Calculated properties

Ba2Ta2O7 in Cmcm, K on Ba's site / r²SCAN, against HSE06's band edges / EC − ED: 3.27 eV / acceptor ionization energy ΔEA from the valence band edge: 1.13 eV / deepest defect transition level, from the nearer of the VBM and CBM: 1.13 eV
Hf3Si2 in #127, Ga as a dilute alloying solute / DFT-r2SCAN / enthalpy of solution of Ga substituting for Si: -0.55 eV / ΔH_sol(Ga on Si site) at saturation: 0.14 eV / relaxation volume of Ga on the Si site: 2.6 Å3 / solute–vacancy binding energy of Ga substituting for Si: -0.08 eV
SbAs3Te6 in P21/m / r²SCAN+rVV10 / density ρ: 6.06 g cm⁻³ / energy above the convex hull of competing phases: 13 meV atom⁻¹ / cohesive energy of the solid: 2.72 eV atom⁻¹
(110)-oriented sphalerite-type CdTe surface / HSE06, as a correction to r²SCAN+rVV10 / ionization energy (HSE06): 5.76 eV / EA (HSE06): 4.24 eV [experiment: ionisation energy = 5.78 eV ((110) face, photothreshold); CdTe (zinc blende, F-43m): electron affinity = 4.28 eV (300 K)]
CdCu2SiTe2Se2 in #5 / r²SCAN+rVV10 / enthalpy of formation: -0.32 eV atom⁻¹
low-temperature tetragonal CoLa2O4, ion: O, by: vacancy, directions: 1 / r²SCAN (on a learned potential's structures, which DFT didn't relax again where its forces were small, with any size correction from that potential's own relaxations) (remark: here with no correction for the supercell's size) / migration energy for vacancy-mediated O diffusion along the most favorable pathway: 1.04 eV
CrTl2O4 in #62 / DFT-HSE06 / calculated min. direct gap: 3.35 eV
Zr3Te2S4 in #164 / HSE06+D3 / density ρ: 5.19 g cm⁻³ / energy above the convex hull of competing phases: 47 meV atom⁻¹
wolframite InTaO4 in P2/c, neutral Ta vacancy / DFT-r2SCAN / vacancy-induced Δμ_tot: 1 μ_B
NiCaSi2O6 in #15 / r²SCAN+U, with HSE06's ε∞ / static dielectric constant: 8.2 [experiment: static permittivity = 9.05 (ceramic, at 1 MHz, 94.8% dense, not porosity corrected)]
CdAlAsTe in R3m / DFT-HSE06 / calculated Eg: 1.13 eV
ScTiN2 in R-3m / DFT-r2SCAN / magnetization M: 0.00 μ_B/atom
GaSc2Te in #166 / r²SCAN+rVV10 / density ρ: 5.19 g cm⁻³ / energy above the convex hull of competing phases: 120 meV atom⁻¹ / cohesive energy of the solid: 4.41 eV atom⁻¹ / density of states at the Fermi level: 0.42 per eV per atom
monoclinic NbAlO4 / DFT-HSE06 / electron Fermi-surface complexity factor calculated with the HSE06 hybrid functional: 3.5 / smallest principal electron effective mass (HSE06): 0.65 m_0 / smallest HSE06 direct gap between the first and second conduction bands near the band edge: 0.38 eV / assured electron Fermi-surface complexity factor Nv*K* at the HSE06 level: 2.6 / assured electron DOS mass mde calculated with the HSE06 hybrid functional: 2.39 m_0 / smallest HSE06 direct gap between the first and second conduction bands near the band edge (up to 5 eV): 0.38 eV
Ba2Ti3Nb4O18 in P21/c / DFT-r2SCAN / enthalpy of formation: -3.19 eV atom⁻¹
Hf2AlSi2 in Immm, (121) surface / DFT-r2SCAN / WF: 3.87 eV
CuMnVO4 in Cmcm, (010) surface / r²SCAN+U / anion-site hydrogen adsorption energy ΔE_ads: 0.22 eV
SiTeS in #12 / DFT-HSE06 / calculated min. direct gap: 2.81 eV / calculated band gap including spin-orbit coupling: 2.47 eV / density ρ: 2.71 g cm⁻³ / energy above the convex hull of competing phases: 22 meV atom⁻¹
Mg2InSbN4 in Pmn21, Ge on In's site / a hydrogen-like model (on r²SCAN's band mass) (remark: a hydrogen-like estimate) / donor ionisation energy EC − ED calculated with HSE06: 0.03 eV / HSE06 trap depth of the deepest defect level, relative to the nearest band edge: 0.03 eV
HgCd5O6 in C2/m, interstitial B / DFT-r2SCAN / binding energy of an extra boron atom to the host lattice: 1.46 eV / relaxation volume Ω_rel of an interstitial boron atom: 28.9 Å3 / change in total magnetization of the cell upon insertion of one B atom: 0.00 μ_B
Co6Si2B in #44 / DFT-r2SCAN / density ρ: 7.74 g cm⁻³ / cohesive energy of the solid: 5.12 eV atom⁻¹ / density of states at the Fermi level: 0.523 per eV per atom
CoHf36Si17C18 in #187, spin-restricted / DFT-r2SCAN / density ρ: 10.69 g cm⁻³ / cohesive energy of the solid: 7.07 eV atom⁻¹ / density of states at the Fermi level: 0.337 per eV per atom
(111)-oriented Be2Nb3B4 surface in #65 / DFT-r2SCAN / E_surf: 2.92 J/m2
(0001)-oriented ZnMgCaP2 surface in #156 / DFT-r2SCAN / E_surf: 0.71 J/m2